First-principles data

formula	system	theory	remark	core-level O 1s binding-energy shift (relative to its element's mean in the defect-free film) [eV]
indium zinc oxide (amorphous, 1 In per 3 Zn)	O atom (neighbours Zn at 1.89 Å (which has 3 O), Zn at 1.95 Å (4 O), Zn at 1.97 Å (5 O), In at 2.14 Å (5 O); 2.17 Å from the defect) at an O vacancy (charge 0; the missing O was bonded to 1 In and 3 Zn; nearest metals In at 1.7 Å, Zn at 1.8 Å, Zn at 2.1 Å, Zn at 2.5 Å and In at 3.3 Å)	LAK ΔSCF on r²SCAN geometries	not checked against measurements; a learned potential made the glass; it may ionize in a larger cell	-0.03